First-principles data

[HSE06 on r2SCAN geometries] amorphous Ga-Zn oxide (Ga:Zn = 2:1), O atom (bonded to 1 Ga and 3 Zn; 3.05 Å from the defect) at interstitial H (charge +1; as a hydroxyl; nearest metals Ga at 2.3 Å, Zn at 2.6 Å, Zn at 2.6 Å, Ga at 3.0 Å and Zn at 3.3 Å) (remark: such values missed their lab check; a learned potential made the glass): ¹⁷O quadrupole coupling C_Q (eQV_zz/h) = -1.27 MHz
[DFT (r2SCAN)] a-Ga-Zn-O (cation ratio Ga:Zn = 1:2), O atom (of a hydroxyl; neighbours Zn at 1.94 Å (which has 4 O), Zn at 2.05 Å (4 O), Zn at 2.25 Å (3 O); H at 0.969 Å; 0.97 Å from the defect) at interstitial H (charge -1; as a hydroxyl; nearest metals Zn at 2.3 Å, Zn at 2.4 Å, Zn at 2.4 Å, Zn at 2.7 Å and Ga at 2.9 Å) (remark: not checked against measurements; a learned potential made the glass; it may ionize in a larger cell; metals trap two of the electrons, and in HSE06 such forms are almost never as stable as charge +1; includes a lasting rearrangement of the glass; without the cell's charged background, about 0.2 eV higher per unit of positive charge; with the core hole its sign may differ): ΔE_B(O 1s, initial state) with respect to the pristine-film O average = 0.91 eV, initial-state O 1s core-level binding energy shift relative to the same atom in the defect-free structure = 1.51 eV
[rev-vdW-DF2 + harmonic transition-state theory] diffusion of subsurface O toward the Ru(10-11) surface, 10.6 at./nm² of adsorbed O (7 per simulation cell), weakest-bound atom migrating from the deeper (2.15–4.3 Å) to the shallower (≤ 2.15 Å) subsurface region, most stable site in each, others as surface spectators (remark: not checked against measurements): log10 k (k in s⁻¹) at 200 °C = -2.3, log10 k (k in s⁻¹) at 300 °C = 0.4, log10 k (k in s⁻¹) at 400 °C = 2.3
[r2SCAN+rVV10 on r2SCAN geometries] single interstitial Ir atom in a-La2Si2O7, defect charge +2, E_F at mid-gap, mean over cells (lowest-energy site in each) (remark: not checked against measurements; a learned potential made the glass): incorporation energy with respect to bulk Ir = 3.40 eV, insertion energy relative to an isolated Ir atom = -4.18 eV
[TASK] interface-adjacent H interstitial in the Al2SiO5/GaN(0001) heterostructure, 0.3 Å into GaN from interface 2, N face (000-1) of GaN against Al2SiO5, bonded to 1 N at charge +1 and to 1 Si at charge -1 (remark: one site in one model; the H stays a proton, with its electrons on the stack's own atoms; the same calculation in HSE06 missed its lab check): spacing of the (q/q−1) and (q+1/q) charge transition levels, U_eff = ε(q/q−1) − ε(q+1/q), at q = 0 = -1.91 eV
[r2SCAN+rVV10] fluorinated rutile GeO2(110) with 5.6 terminal F/nm² and 5.6 bridging F/nm², plus 0.9 adsorbed HF/nm², lateral cell area of 1.07 nm² (remark: sensitive to the slab's thickness): vacuum level shift relative to the unmodified surface, referenced to the electrostatic potential deep in the slab = 0.21 eV
[hybrid DFT (HSE06)] MgSe2Zn in P-4m2, interstitial tungsten atom, ordered alloy (remark: a lower state may be missing; this method missed its lab check on levels): ZPL position for hole capture by a center of charge +1 = 1.84 eV, relaxation energy for hole capture in charge state +1 = 0.38 eV, average phonon energy for hole capture in charge state +1 = 25 meV, S (Huang–Rhys, lower bound) for h⁺ capture at q = +1 = 15.0, classical hole capture barrier (q = +1) = 1.42 eV, peak emission energy E_em for hole capture at charge +1 (if radiative) = 1.46 eV
[r2SCAN+rVV10] Wulff shape of antipolar orthorhombic (Pbca) ZrO2, long axis a, with water at a chemical potential of -1.0 eV from a free molecule's energy at 0 K, built from the faces (001), (010), (011), (100), (201), (210), (211) (remark: not checked against measurements): fractional surface area of the (210) facets = 28 %
[r2SCAN+rVV10] one Se atom on free-standing monolayer h-BN with a four-atom hole (one N and its three neighbours) (remark: r2SCAN+rVV10 missed the one such barrier measured; bonds of the sheet break open; the top is no saddle, but the path's highest minimum; only between two bound sites, not for getting free; leaving the opening costs more): energy barrier from its landing spot through the sheet to the opposite side = 0.00 eV, activation energy for passage through the sheet from the lowest-energy site = 0.03 eV
[HSE06 at r2SCAN's lattice] cubic O3Y2, fluorine-aluminum pair (F(O)–Al(Y)), charge 0, C1 symmetry, local vibrational mode: the 2nd highest of 2, mostly of atoms other than the defect's Al and F (remark: its lab check passed, but had no case like this; may lie within the host's longitudinal optical band): harmonic vibrational wavenumber = 634 1/cm
[RPBE] CoSi2 in Fm-3m, fluorine displaced off-center from the silicon lattice site (remark: not checked against measurements): E_f − E_f,min for F sites, Co-rich limit bounded by zero native defect formation energy = 0.69 eV
[PBEsol + Kubo-Greenwood] Al2Cu in I4/mcm, randomly distributed substitutional Mg on Al sites, Al-site fraction 4%, overall site fraction 2.9/100, no phonons, direction-averaged: residual electrical resistivity = 6.4 uOhm cm, ρ_res/c (c = defect concentration) = 2.2 μΩ cm per % of sites
[DFT (r2SCAN)] a-Ga-Zn-O (cation ratio Ga:Zn = 1:1), O atom (bonded to 2 Ga and 1 Zn; 3.69 Å from the defect) at interstitial H (charge -1; as H on metal; nearest metals Zn at 1.7 Å, Zn at 1.8 Å, Zn at 2.3 Å, Zn at 2.4 Å and Zn at 2.7 Å) (remark: not checked against measurements; a learned potential made the glass; usually not the lowest form at this charge; includes a lasting rearrangement of the glass; without the cell's charged background, about 0.2 eV higher per unit of positive charge; with the core hole its sign may differ): ΔE_B(O 1s, initial state) with respect to the pristine-film O average = -0.22 eV, initial-state O 1s core-level binding energy shift relative to the same atom in the defect-free structure = 0.09 eV
[r2SCAN+rVV10] clean Rh(111), band of the skeletal bend at CH bonded to two C and Co (mixed with the antisymmetric Co-C stretch of CH bonded to two C and Co; 2 modes per cell) at the reacting site after the step CoCp(CO)2 → Co(C5H5)(CO)* + CO*, lateral cell size 1.0 nm² (remark: not checked against measurements; the product may have lower forms): IR intensity per cell with the field normal to the surface = 0.6 km/mol
[r2SCAN ΔSCF on r2SCAN+rVV10 geometries] fluorinated monoclinic HfO2(001) with 7.6 × 10¹⁴ bridging F atoms/cm², Si atom (bonded to 4 F, and to O of the surface) of intact adsorbed SiF4, adsorption density 0.95 nm⁻² (remark: not checked against measurements; one of several forms of this termination; the surface is metastable, as it has a lower form; at best metastable, as a reacted form is lower): Si 2p3/2 binding energy shift relative to Si bonded to 4 F in gas-phase SiF4 = -2.07 eV, initial-state term of ΔE_B(Si 2p3/2) relative to Si attached to 4 F in SiF4 gas = -0.12 eV, screening contribution to the Si 2p3/2 binding energy shift with respect to Si bound to 4 F atoms in gaseous SiF4 = -1.95 eV
[TASK] Se_N substitutional at a three-Ga-backed N dangling-bond site near a SiO2/polar-face Al0.25Ga0.75N interface, distance from interface 2 1.1 Å, within Al0.25Ga0.75N, (000-1) N-face in contact with SiO2 (remark: one site in one model; shallow levels aren't counted; the defect moves or rebonds away from this site): equilibrium trap charge state with the Fermi level at E_v of Al0.25Ga0.75N = 2 e, stable charge state at the CBM of Al0.25Ga0.75N = 0.00 e
[r2SCAN ΔSCF on HSE06 geometries] ZrO2/SiO2/Si(001), Si atom (bonded to 2 O at 1.63 to 1.64 Å and 2 Si at 2.32 to 2.37 Å; 4.4 Å from the defect's centre; 0.5 Å into the Si from the Si/SiO2 interface at the channel's upper face) at interstitial H (charge +1; 1.0 Å into the amorphous SiO2 from the Si/SiO2 interface at the channel's upper face) in a stack (remark: atoms' shifts narrowly missed their lab check; one small model of the interface; the frozen core made Si's shifts 12% too large in test molecules): BE(Si 2p) − mean BE(Si 2p inside defect-free Si) = 1.96 eV
[LAK ΔSCF on r2SCAN geometries] amorphous form of InGaZnO4, O atom (of a hydroxyl; neighbours Zn at 2.03 Å (which has 4 O), Zn at 2.07 Å (5 O), In at 2.35 Å (6 O); H at 0.970 Å; 0.97 Å from the defect) at interstitial H (charge +1; as a hydroxyl; nearest metals In at 2.5 Å, Zn at 2.5 Å, Zn at 2.5 Å, Ga at 2.8 Å and Zn at 3.1 Å) (remark: a learned potential made the glass; without the cell's charged background, about 0.2 eV higher per unit of positive charge): ΔBE(O 1s) relative to the O mean in the defect-free film = 2.24 eV
[DFT (r2SCAN)] wurtzite-structure ZnO containing 4.17 at.% lithium and 4.17 at.% yttrium relative to total cations, fully relaxed, one Zn44Li2Y2O48 SQS, uniform switching through the layered hexagonal (P6_3/mmc) structure (remark: not checked against measurements): activation barrier for ferroelectric switching = 96.8 meV per formula unit, end-point energy difference of the switching path (final minus initial) at fixed dopant arrangement = -0.3 meV per formula unit, spontaneous polarization P_s (half the switched charge along c) = 81.1 μC cm⁻²
[HSE06 on r2SCAN geometries] CSi in F-43m, B_C at the C core of the 90° Shockley partial dislocation, Burgers vector 1/6⟨112⟩, line along ⟨110⟩, glide plane (111), core structure: glide set, with the double-period reconstruction, one defect per 12.3 Å of line (remark: the same calculation in r2SCAN missed its lab check in Si): defect–dislocation interaction energy, attraction counted as positive, Fermi energy 0.55 eV above the valence band edge = 2.59 eV, defect–dislocation interaction energy, attraction counted as positive, Fermi energy 2.23 eV above the valence band edge = 1.41 eV
[hybrid DFT (HSE06)] c-Si, nickel-boron pair (Ni(i)–B(Si)), charge 0, spin 1/2, about Cs symmetry, nucleus: B with 4 Si at 2.07 to 2.17 Å and 1 Ni at 2.10 Å, part of the defect, 2.1 Å from the atom with the most spin: spin density integrated over the atom's Voronoi cell = 0.047 electrons, s-orbital spin population in the atom's PAW sphere = 0.002 electrons, spin-up minus spin-down p occupation in the atom's PAW sphere = 0.026 electrons
[LAK on r2SCAN geometries] amorphous In-Ga-Zn-O (In:Ga:Zn = 1:1:2), O atom (bonded to 1 In, 1 Ga and 1 Zn; 3.34 Å from the defect) at an O vacancy (charge 0; the missing O was bonded to 1 In, 1 Ga and 2 Zn; nearest metals Zn at 1.8 Å, In at 1.9 Å, Zn at 1.9 Å, Ga at 2.5 Å and Zn at 3.4 Å) (remark: such values missed their lab check; a learned potential made the glass): ¹⁷O quadrupole coupling C_Q (eQV_zz/h) = 5.24 MHz
[DD-r2SCAN] corundum (Al2O3), copper-carbon pair (Cu(i)–C(O)), charge-state-specific ground-state geometry (remark: not checked against measurements): lowest principal elastic dipole moment at charge -1 and E_F = E_v (positive sign: defect expands the lattice) = 28.7 eV, elastic dipole tensor, middle principal component, q = -1, E_F at VBM, positive if the defect expands the lattice = 29.9 eV, largest principal value of the elastic dipole tensor in charge state -1 with the Fermi level at the VBM (positive for lattice expansion) = 33.4 eV
[DFT (r2SCAN)] wurtzite AlN in P63mc, hydrogen-vacancy pair (H(i)–V(N)), charge -1, C1 but nearly Cs symmetry, local vibrational mode: the 3rd highest of 3: fractional contribution of the defect's hydrogen atom to the kinetic energy of the mode = 0.91, vibration angle of the defect's H atom with respect to the c-axis = 12 degrees